Computed values

r2SCAN, initial state alone run on hafnon (HfSiO4), element: Si finished: site-averaged Si 2p3/2 BE (initial-state approximation) = 97.16 eV, range of initial-state Si 2p3/2 binding energies across sites = 0.00 eV